formula	space group	case	theory	remark	result
InB$_{3}$Sb$_{2}$As$_{2}$	Cm, #8	-	HLE17	-	DOS near E$_{F}$ (about ±0.2 eV) 0.171 states/eV per atom
Ta5Zr	Cmmm	-	r²SCAN+SOC	-	DOS near E$_{F}$ (about ±0.2 eV) 1.427 states/eV per atom
CaRh$_{2}$	Fd-3m, #227	-	OFR2	-	DOS near E$_{F}$ (about ±0.2 eV) 1.079 states/eV per atom
Pt$_{2}$Pd$_{3}$	I4/mmm, #139	-	LAK	-	DOS near E$_{F}$ (about ±0.2 eV) 1.793 states/eV per atom
NiAs-type NbS	-	-1% strain applied along the [1-100] axis	mBEEF	-	DOS near E$_{F}$ (about ±0.2 eV) 0.627 states/eV per atom; average v$_{F}$ 5.568 10⁵ m/s; total energy per atom referenced to zero strain 0.861 meV/atom; uniaxial stress σ (positive in tension) -1.679 GPa
Zr5Co	P4/mmm	-	DFT (PBEsol)	-	DOS near E$_{F}$ (about ±0.2 eV) 1.088 states/eV per atom
WMoNiAl	F-43m, #216	-	HSE06 hybrid DFT	doubtful: a missing or small moment may come from starting with too little spin, or none	DOS near E$_{F}$ (about ±0.2 eV) 0.629 states/eV per atom; average v$_{F}$ 3.902 10⁵ m/s
Ca$_{3}$Cd$_{2}$As$_{4}$	C2/m, #12	-	DFT (PBEsol)	-	DOS near E$_{F}$ (about ±0.2 eV) 0.144 states/eV per atom
Y3Ag2In	P4/mmm	-	MN15-L	-	DOS near E$_{F}$ (about ±0.2 eV) 0.977 states/eV per atom
Ag$_{6}$InSn	P-6m2, #187	-	GAM	-	DOS near E$_{F}$ (about ±0.2 eV) 0.324 states/eV per atom
WAl$_{3}$	Pmm2, #25	-	DFT (PBEsol)	-	DOS near E$_{F}$ (about ±0.2 eV) 0.347 states/eV per atom; average v$_{F}$ 5.263 10⁵ m/s; orientationally averaged unscreened plasma frequency 4.510 eV; orientation-averaged ρλ product 14.89 10⁻¹⁶ Ω m²
Ti$_{4}$ZnInN$_{2}$	P-6m2, #187	-1% strain applied along the [1-100] axis	DFT (PBEsol)	-	DOS near E$_{F}$ (about ±0.2 eV) 0.476 states/eV per atom; total energy per atom referenced to zero strain 0.980 meV/atom; uniaxial stress σ (positive in tension) -2.353 GPa